DFT results

When CsCl-type CoSi in Pm-3m is calculated with MACE-MPA-0 (machine-learned potential), the arithmetic mean of the Voigt and Reuss shear moduli is 64.30 GPa, the Young's modulus (Voigt–Reuss–Hill average) is 178.4 GPa, the C11 is 297.8 GPa, the C12 is 246.4 GPa, the C44 is 116.7 GPa and the Poisson's ratio from the Hill-averaged bulk and shear moduli is 0.387. When Pb4Se3S in Pm-3m, no. 221 is calculated with MACE-MPA-0 (machine-learned potential), the arithmetic mean of the Voigt and Reuss shear moduli is 22.32 GPa, the Young's modulus (Voigt–Reuss–Hill average) is 57.49 GPa, the C11 is 100.3 GPa, the C12 is 17.70 GPa, the C44 is 14.40 GPa and the Poisson's ratio from the Hill-averaged bulk and shear moduli is 0.288.